According to GGA-PBEsol, ZrMoN2 (space group P-6m2, no. 187) (+1.5% (0001) biaxial strain, out-of-plane dimension fixed) has a density of states within about 0.2 eV of the Fermi level of 0.259 states/eV per atom, a mean Fermi velocity of 2.341 10⁵ m/s, an energy relative to the unstrained cell of 9.629 meV/atom and a mean in-plane stress, positive in tension of 9.741 GPa.
According to GGA-PBEsol, Zn2SSe (space group R-3m, no. 166) has a density of states within about 0.2 eV of the Fermi level of 0.200 states/eV per atom.